We ran PBEsol+U on TbPtC2 in Amm2 and found that its density of states N(E) averaged over approximately E_F ± 0.2 eV is 0.307 states/eV per atom, its average band velocity magnitude at E_F is 3.842 10⁵ m/s, its spin polarisation near the Fermi level is 33.52 % and its largest atomic spin magnetic moment is 5.949 μB.

We ran PBEsol on antiperovskite Co3CuN and found that its density of states N(E) averaged over approximately E_F ± 0.2 eV is 1.332 states/eV per atom, its spin polarisation near the Fermi level is -63.66 %, its G_Hill is 103.9 GPa, its Hill Young's modulus E_H is 271.4 GPa, its elastic tensor component C11 is 440.1 GPa and its elastic tensor component C12 is 129.4 GPa.

When Sc3GeN in Pm-3m (P = 3 GPa) is calculated with HSE06, the density of states N(E) averaged over approximately E_F ± 0.2 eV is 0.448 states/eV per atom.

We ran LDA on Hf2WS5Te in P3m1 (remark: doubtful) and found that its density of states N(E) averaged over approximately E_F ± 0.2 eV is 0.276 states/eV per atom.